Computed values

optB88-vdW predicts that Al5N2PSbAs (Cm, no. 8) (remark: doubtful: it includes the strain energy of another functional's geometry) has a mixing energy relative to Al5N2PAs2 and Al5N2PSb2 in the Imm2 structure of 20.13 meV per atom.